First-principles data

## tetragonal Lu₂WMo (space group P4mm)
MACE-MPA-0 (machine-learned potential) results
V/N: 21.3 Å^3/atom

## orthorhombic Sc₂Fe₂Zn (space group Immm)
PET-OMat-S (machine-learned potential) results
formation energy per atom: -0.16 eV/atom

## tetragonal Cr₄N₃ (space group I4/mmm)
SevenNet-0 (machine-learned potential) results
Voigt–Reuss–Hill shear modulus: 73.52 GPa
Hill-averaged Young's modulus: 202.4 GPa
elastic stiffness c11: 538.5 GPa
elastic stiffness c12: 196.3 GPa
elastic stiffness c13: 173.5 GPa
elastic stiffness c33: 356.7 GPa

## monoclinic Mg₂Nb₂O₇ (space group C2/m)
SOGGA results
theoretical direct gap E_g,dir: 3.499 eV

## orthorhombic CrAs₂ (space group Pnnm), spins up-up-down-down
DFT-LDA results
magnetic moment per atom: 0.00 μ_B/atom

## monoclinic Au₂HfS₂Se (space group C2/m)
PET-OMAD-S (machine-learned potential) results
remark: without LO-TO splitting
highest Γ-point phonon frequency: 398 1/cm

## KBaSb (space group F-43m)
CAM-B3LYP results
theoretical direct gap E_g,dir: 4.490 eV
Voigt–Reuss–Hill shear modulus: 11.41 GPa
Hill-averaged Young's modulus: 28.99 GPa
elastic stiffness c11: 39.17 GPa
elastic stiffness c12: 11.95 GPa
elastic stiffness c44: 10.14 GPa

## Ag2HgSiSeTe3 (space group Cm), Cm order with 50% unlike pairs
MACE-MPA-0 (machine-learned potential) results
remark: doubtful: it relaxed to a cell whose proportions differ from the given one's by over 8%
formation energy per atom: -0.10 eV/atom

## tetragonal KNaCdSnS₄ (space group I4̄), +1.5% shear strain between [100] and [001]
HSE06 hybrid DFT results
effective mass of electrons: 0.30 m₀

## tetragonal Rb₂SiH₅F (space group I4mm)
HSE06 hybrid DFT results
formation energy per atom: -0.73 eV/atom

## monoclinic Cs₂HfO₃ (space group P2₁/c)
r2SCAN+D3(BJ) results
formation energy per atom: -2.62 eV/atom

## monoclinic CO₂ (space group P2₁/c)
DFT (PBEsol) results
volumetric mass density: 2.865 g/cm^3
nearest-neighbor distance averaged over all atoms: 1.378 angstrom
lattice constant a: 11.07 angstrom
b-axis length: 4.048 angstrom
unit-cell edge length c: 14.03 angstrom
lattice angle β of the conventional cell: 103.1 degrees
experiment: CO2 (solid, Pa-3): density = 1.563 g/cm³ (dry ice)